Computed values

1. PtLa2Si2 (C2/m), point defect Va_Pt^{×}, 30-atom host supercell, chemical potentials taken from the elemental phases: GGA-PBEsol formation energy E_f 2.96 eV
2. CoFe15 (Pm-3m), point defect Va_Fe^{×} (site 1 of 4), Co-rich limit, 32-atom supercell: GGA-PBEsol formation energy E_f 2.30 eV
3. Al4NP2As (Pmm2), point defect Va_N^{×}, 32-atom host supercell, chemical potentials taken from the elemental phases: vdW-DF (remark: doubtful: it includes the strain energy of another functional's geometry) formation energy E_f 3.77 eV
4. Al3Co4Ti (I4/mmm), point defect Co_Al^{×} (site 2 of 2), 32-atom host supercell, chemical potentials taken from the elemental phases: GGA-PBEsol formation energy E_f 1.86 eV
5. AlPt9Ta2 (P4/mmm), point defect Va_Pt^{×} (site 2 of 4), 24-atom host supercell, chemical potentials taken from the elemental phases: GGA-PBEsol formation energy E_f 1.92 eV
6. MgY3N (Pm-3m), neutral Y interstitial, 40-atom cell, from the pure elements: HSE (remark: doubtful: it includes the strain energy of another functional's geometry) formation energy E_f 4.66 eV
7. Zn2AgBa (R3m), point defect Va_Zn^{×} (site 1 of 2), 32-atom host supercell, chemical potentials taken from the elemental phases: r²SCAN formation energy E_f 0.99 eV
8. Ga7P2As4Sb (Cm), neutral P-on-Ga antisite (site 7 of 7), 42-atom cell, from the pure elements: MACE-MPA-0 (machine-learned potential) formation energy E_f 2.16 eV
9. RuW5Ta6 (Immm), point defect H_i^{×}, 24-atom host supercell, chemical potentials taken from the elemental phases: PET-OMat-S (machine-learned potential) formation energy E_f 0.09 eV
10. CsAsH (C2/m), point defect Va_As^{×}, 54-atom host supercell, chemical potentials taken from the elemental phases: mBEEF (remark: doubtful: it includes the strain energy of another functional's geometry) formation energy E_f 2.08 eV
11. InTl2RbBr4 (P2/m), point defect Va_In^{×}, 32-atom host supercell, chemical potentials taken from the elemental phases: HSE (remark: doubtful: it includes the strain energy of another functional's geometry) formation energy E_f 0.99 eV
12. Zn4Mg3S7 (Cm), point defect Va_Mg^{×} (site 1 of 3), 42-atom host supercell, chemical potentials taken from the elemental phases: PET-OMat-S (machine-learned potential) formation energy E_f 5.37 eV
13. SnCa2GeSe4 (P2/m), point defect Va_Se^{×} (next to 3 Ca, 2 Ge and 1 Sn), 32-atom host supercell, chemical potentials taken from the elemental phases: HSE (remark: doubtful: it includes the strain energy of another functional's geometry) formation energy E_f 2.95 eV
14. ZnLaCa (I4mm), point defect Va_Ca^{×}, 27-atom host supercell, chemical potentials taken from the elemental phases: PET-OMat-S (machine-learned potential) formation energy E_f 1.35 eV
15. Ga3In3Sc2N8 (P3m1), point defect Va_In^{×} (site 1 of 3), 48-atom host supercell, chemical potentials taken from the elemental phases: r²SCAN formation energy E_f 6.31 eV
16. CuCo7 (Fm-3m), point defect Co_Cu^{×}, Cu-rich limit, 32-atom supercell: mBEEF (remark: doubtful: it includes the strain energy of another functional's geometry) formation energy E_f -0.86 eV
17. Al6Cu6Ti (C2/m), point defect Va_Cu^{×} (site 1 of 2), 26-atom host supercell, chemical potentials taken from the elemental phases: HSE (remark: doubtful: it includes the strain energy of another functional's geometry) formation energy E_f 1.20 eV
18. Zr2Hf2S5Te3 (P1), point defect Te_S^{×} (site 4 of 5), 24-atom host supercell, chemical potentials taken from the elemental phases: rVV10 (remark: doubtful: it relaxed to a cell whose proportions differ from the given one's by over 8%) formation energy E_f 1.50 eV
19. Ag4AuPd (C2/m), point defect Au_Pd^{×}, 36-atom host supercell, chemical potentials taken from the elemental phases: PET-OMat-S (machine-learned potential) formation energy E_f 0.11 eV
20. La2Rh3Au (R-3m), neutral Rh-on-La antisite, 24-atom cell, from the pure elements: r2SCAN+SOC formation energy E_f 2.09 eV
21. monoclinic KLuW, point defect Lu_i^{×}, 48-atom host supercell, chemical potentials taken from the elemental phases: GGA-PBEsol (remark: doubtful: the cell isn't fully relaxed) formation energy E_f 0.75 eV
22. YbPt2 (Fd-3m), neutral Yb vacancy, 24-atom cell, Yb-rich: GGA-PBEsol formation energy E_f 3.29 eV
23. Al3Rh (P42/mnm), point defect Va_Rh^{×}, Rh-rich limit, 32-atom supercell: GGA-PBEsol formation energy E_f 2.82 eV
24. Ge2Si5 (I-4m2), point defect Ge_i^{×}, Ge-rich limit, 70-atom supercell: mBEEF (remark: doubtful: it includes the strain energy of another functional's geometry) formation energy E_f 4.62 eV